wolframite-type ScTaO4 (space group P2/c) was studied in r2SCAN, where its electron effective mass mn* (density of states) equals 6.6 m_e, its conduction-band effective DOS at 300 K equals 4.2e+20 per cm³, its splitting between the lowest and second-lowest conduction bands equals 0.00 eV, its hole effective mass mh* equals 3.5 m_e, its mh* (DOS) equals 6.2 m_e and its NV (300 K) equals 3.9e+20 per cm³. KYP2O7 (potassium yttrium diphosphate) (space group Cmcm, No. 63) was studied in r2SCAN, where its energy offset between the first and second valence bands equals 0.00 eV. Cs2MnV2O6Br2 (space group Cmm2) was studied in r2SCAN+U, where its single-crystal elastic constant C44 equals 15.9 GPa, its single-crystal elastic constant C55 equals 2.3 GPa and its single-crystal elastic constant C66 equals 19.9 GPa. Within r2SCAN, Ti8FeRh3 (space group P4/mmm) is found to have a mean Bader effective charge QB of Ti of 0.83 e, a mean Bader effective charge QB of Fe of -1.47 e and a mean Bader effective charge QB of Rh of -1.61 e.